DFT results

1. CsCuNpTe3 (Cmcm): r2SCAN+rVV10 modulus of rigidity (G) 16 GPa, elastic modulus (E) 39 GPa
2. Lu2OsO5 (C2/m): DFT-r2SCAN modulus of rigidity (G) 71 GPa, elastic modulus (E) 188 GPa
3. Co3Ni2Be4B (P4/mmm): DFT-r2SCAN modulus of rigidity (G) 140.1 GPa
4. LaAgHgAs2 (P3m1): r2SCAN+rVV10 modulus of rigidity (G) 18 GPa, elastic modulus (E) 49 GPa
5. ScB2C2 (Pbam): DFT-PBE modulus of rigidity (G) 152.2 GPa, elastic modulus (E) 361 GPa
6. YHg2 (P6/mmm): DFT-r2SCAN modulus of rigidity (G) 34 GPa, elastic modulus (E) 89 GPa
7. LiScS2 (I41/amd): DFT-r2SCAN modulus of rigidity (G) 48 GPa, elastic modulus (E) 115 GPa
8. RbAuBr3 (C2/m): r2SCAN+rVV10 modulus of rigidity (G) 6 GPa, elastic modulus (E) 16 GPa
9. In2Te3 (Imm2): DFT-r2SCAN modulus of rigidity (G) 12 GPa, elastic modulus (E) 30 GPa
10. ScCo2C2 (P63/mmc): DFT-r2SCAN modulus of rigidity (G) 119 GPa, elastic modulus (E) 305 GPa
11. Cd2PtS4 (Cmmm): r2SCAN+rVV10 modulus of rigidity (G) 31 GPa, elastic modulus (E) 82 GPa
12. Ta3Ni3BeB2 (P-62m): DFT-r2SCAN modulus of rigidity (G) 143 GPa, elastic modulus (E) 362 GPa
13. NaHS (P3112): DFT-r2SCAN modulus of rigidity (G) 6 GPa, elastic modulus (E) 17 GPa
14. EuTa2O6 (P4/mmm): DFT-r2SCAN modulus of rigidity (G) 96 GPa, elastic modulus (E) 252 GPa
15. ErMg (Pm-3m): DFT-PBE modulus of rigidity (G) 21 GPa, elastic modulus (E) 54 GPa
16. Cs2Cd3Te4 (Ibam): r2SCAN+rVV10 modulus of rigidity (G) 10 GPa, elastic modulus (E) 26 GPa
17. GdH3 (P63/mmc): DFT-r2SCAN modulus of rigidity (G) 56 GPa, elastic modulus (E) 138 GPa
18. SrEuBe2Si2 (P-3m1): DFT-r2SCAN modulus of rigidity (G) 55.7 GPa, elastic modulus (E) 129 GPa
19. LiScF4 (I41/a): DFT-r2SCAN modulus of rigidity (G) 33.8 GPa, elastic modulus (E) 91 GPa
20. ZrVF6 (Fm-3m): DFT-PBE modulus of rigidity (G) 34 GPa, elastic modulus (E) 89 GPa
21. Ir3As2P4 (P21/c): DFT-r2SCAN modulus of rigidity (G) 132 GPa, elastic modulus (E) 323 GPa
22. CrOBr (Pmmn): r2SCAN+rVV10 modulus of rigidity (G) 33.5 GPa, elastic modulus (E) 82.1 GPa
23. V3Ir5 (Cmmm): DFT-PBE modulus of rigidity (G) 160 GPa, elastic modulus (E) 405 GPa
24. Rb7Mn8F23 (Amm2): r2SCAN+U modulus of rigidity (G) 29 GPa, elastic modulus (E) 76 GPa